Simulation summary

With PBEsol, we obtain for LaNiAl4Ge2 (R-3m, rhombohedral) (+2% biaxial strain in the (0001) plane, other dimensions held) a lowest optical phonon frequency at Γ (imaginary shown as negative) of 73.98 cm-1.

With MS-B86bl, we obtain for RuCuIn (P4/nmm, tetragonal) a density of states within about 0.2 eV of the Fermi energy of 0.649 states/eV per atom.

Calculations on Sr2GeSe4 (P21/m) with LDA (remark: doubtful: it includes the strain energy of another functional's geometry) yield a formation energy of -1.27 eV atom⁻¹.

With r²SCAN, we obtain for L12 Pd3Au (remark: doubtful) a mean Fermi speed of 2.619 10⁵ m/s.